DFT results

PBEsol run on Sn4SSeTe2 (C2/m) finished: volume = 27.7 Å³/atom
PET-OMat-S (machine-learned potential) run on rhombohedral RuPt2AgCu4 (R-3m), +1.5% biaxial strain in the (11-20) plane, other dimensions held finished: energy relative to the unstrained cell = 6.962 meV/atom, mean in-plane stress, positive in tension = 5.179 GPa
r²SCAN run on HgPb4Se4Te (I4mm) finished: density = 8.213 g/cm³, mean distance to the nearest neighbour = 2.893 Å, lattice constant a = 4.424 Å, lattice constant c = 30.43 Å, mean distance from the Hg site to its 6 nearest neighbours = 3.029 Å
HSE06 run on Ti2CoAl4 (Cm) finished: computed band gap = 0.00 eV
r²SCAN run on tetragonal SnC9Si2 (P-4m2) finished: density of states within about 0.4 eV of the Fermi level = 0.040 states/eV per atom
r²SCAN run on cubic CrAu3 (Pm-3m), -1% biaxial strain in the (001) plane finished: net moment = 1.15 μB/atom
LDA run on tetragonal Cr2N (I41/amd) (remark: doubtful: it includes the strain energy of another functional's geometry) finished: energy of formation = -0.62 eV/atom; vs measured: Cr2N (P-31m): formation enthalpy -26.3 kcal/mol (298 K)
PBEsol run on thortveitite-type Mg2As2O7 (C2/m), +2% uniaxial strain along [010] finished: mean electron mass = 0.39 m_e
rev-vdW-DF2 run on monoclinic HfMo2SnS8 (P2/m), at 4 GPa finished: volume = 18.5 Å³/atom
MACE-MPA-0 (machine-learned potential) run on hexagonal Sc3Sb2Te (P63/mmc), +2% uniaxial strain along [1-100] finished: energy relative to the unstrained cell = 2.508 meV/atom, uniaxial stress, positive in tension = 1.554 GPa
SOGGA run on tetragonal MgSnS2 (P4/nmm), on the lattice of MgSnSe2 (remark: doubtful) finished: onset of strong absorption (10 per μm) = 1.210 eV, extinction coefficient at 589 nm = 1.029
HSE06 run on monoclinic Cs2Tl3I2Br3 (C2/m) finished: mean electron mass = 0.82 m_e
WC run on CaTeF6 (C2/m) finished: computed band gap = 4.46 eV
AM05 run on ZrPd5Ga (P4/mmm), -2% uniaxial strain along [001] finished: density of states within about 0.2 eV of the Fermi level = 0.174 states/eV per atom
r²SCAN run on orthorhombic Cs2K2HfSe4 (C222) finished: mean electron mass = 0.52 m_e
LDA run on monoclinic CoCr2Se4 (C2/m), -1.5% biaxial strain in the (001) plane finished: net moment = 0.60 μB/atom
r²SCAN run on cubic MoMn3S4 (P-43m) (remark: doubtful) finished: density = 3.691 g/cm³, mean distance to the nearest neighbour = 2.377 Å, lattice constant a = 5.594 Å, mean distance from the S site to its 4 nearest neighbours = 2.393 Å
LDA run on BaPtIrGe2 (I-4m2) finished: computed band gap = 0.00 eV
PBE0 run on rhombohedral CdFeC2O6 (R-3), spins alternating (10-10) planes finished: net moment = 0.00 μB/atom
WC run on tetragonal Ti4RuCo4Ni (P4/mmm) finished: density of states within about 0.2 eV of the Fermi level = 0.956 states/eV per atom
r2SCAN+SOC run on hexagonal CsLuTe2 (P63/mmc) finished: computed band gap = 1.40 eV
PBEsol+D3(BJ) run on cubic NaAg2AlF6 (Fm-3m), at 1.5 GPa finished: mean electron mass = 0.45 m_e
r2SCAN+D3(BJ) run on Ta2WVS8 (Imm2), at 1.5 GPa finished: lattice constant a = 3.235 Å, lattice constant b = 23.87 Å, lattice constant c = 5.609 Å, density = 6.543 g/cm³, mean distance to the nearest neighbour = 2.408 Å, shortest distance from W to its first shell of neighbours = 2.390 Å
DD-PBE0 run on monoclinic Sr2ZrSnO6 (P21/c) finished: computed band gap = 6.44 eV
SevenNet-l3i5 (machine-learned potential) run on rhombohedral Mn4GaSn3 (R3) finished: energy of formation = 0.15 eV/atom
HSE06 run on triclinic KSeO4 (P-1), +2.25% uniaxial strain along [100] finished: lattice constant a = 5.520 Å, lattice constant b = 6.220 Å, lattice constant c = 6.907 Å, density = 2.742 g/cm³, mean distance to the nearest neighbour = 1.769 Å, shortest distance from O to its first shell of neighbours = 1.448 Å
WC run on Sr2CdH6 (I4/mmm) finished: volume = 12.4 Å³/atom
LDA run on AgAlS2 (Ama2) finished: computed smallest direct gap = 0.212 eV; vs measured: AgAlS2 (chalcopyrite, I-42d): band gap 3.13 eV
PBEsol run on tetragonal ScBiTe (P4/nmm) (remark: without LO-TO splitting) finished: top optical phonon = 204 cm-1
r²SCAN run on monoclinic ZnWO4 (P2/c), -1% biaxial strain in the (010) plane (remark: doubtful) finished: hole mass (harmonic mean over directions) = 1.067 m_e
PBEsol run on rhombohedral Tl6WO12 (R-3) finished: computed band gap = 0.20 eV
r²SCAN run on monoclinic BaSbO3 (C2/m), +0.75% uniaxial strain along [001] (remark: doubtful) finished: mean electron mass = 0.27 m_e